FeAcNaH₆ (space group P3m1)
functional: DFT (PBEsol)
remark: doubtful
hole mass (harmonic mean over directions): 7.671 m_e

VPO5 (space group P42/mbc), +2% uniaxial strain along [001]
functional: WC
mean electron mass: 2.66 m_e

carbon ditelluride (space group Ibam)
functional: PET-OMAD-S+D3(BJ) (machine-learned potential)
remark: doubtful: it relaxed to a cell whose proportions differ from the given one's by over 8%
shear modulus (Hill average): 9.44 GPa
Young's modulus (Hill average): 23.46 GPa
Poisson's ratio (Hill average): 0.242

AgNi₄Ir (space group P3m1)
functional: TPSS
net moment: 0.49 μB/atom

InSiO3 (space group P-31m), -2% uniaxial strain along [1-100]
functional: GW (G₀W₀@r²SCAN)
calculated band gap: 4.23 eV

chlorosilane (space group Cmc2₁)
functional: r²SCAN+D3(BJ)
calculated smallest direct gap: 6.049 eV

nickel trichloride (space group R-3)
functional: rev-vdW-DF2
density: 3.352 g/cm³
mean distance to the nearest neighbour: 2.285 Å
lattice constant a: 5.842 Å
lattice constant c: 16.60 Å
mean distance from the Ni site to its 6 nearest neighbours: 2.286 Å

Al₃IrNb₂ (space group P6₃/mmc)
functional: rev-vdW-DF2
calculated band gap: 0.00 eV

CaLiCl₃ (space group Cmc2₁)
functional: DD-PBE0
calculated smallest direct gap: 8.265 eV

Zr₅BSn₃ (space group P6₃/mcm), uniaxial [1-100] strain of -0.5%
functional: PET-OMat-S (machine-learned potential)
volume: 20.5 Å³/atom

lutetium tantalate (space group I4₁/a), P = 20 GPa
functional: HSE06 hybrid DFT
calculated smallest direct gap: 6.135 eV

TiMnSb₂ (space group P-3m1), up-up-down magnetic order
functional: r2SCAN meta-GGA
remark: doubtful
energy relative to the parallel start: 103.3 meV per Mn atom

Cu₂NiTi (space group P2₁/m), +1% biaxial strain parallel to (001)
functional: r2SCAN meta-GGA
volume: 12.5 Å³/atom

Cu₇Co₂ (space group P-31m)
functional: r²SCAN+rVV10
density of states within about 0.2 eV of the Fermi level: 0.427 states/eV per atom
spin polarisation near the Fermi level: -29.81 %
largest spin moment on one atom: 1.847 μB

Zr₂GeSiO₈ (space group I-4)
functional: MS2
hole mass (harmonic mean over directions): 1.533 m_e

C₇H₆N₄O (space group P-1)
functional: r²SCAN+D4
remark: doubtful
mean electron mass: 5.59 m_e